Calculated properties

1. intermetallic Ti5Ni6Al [#71]: GGA-PBEsol formation energy from the elements -0.44 eV atom⁻¹
2. intermetallic Ag2Zn3In3 [#155]: GGA-PBEsol formation energy from the elements 0.05 eV atom⁻¹